Calculated properties

Al4 B2 Mg2 O11 (No. 15) was studied in r2SCAN meta-GGA, where its formation enthalpy equals -2.95 eV per atom.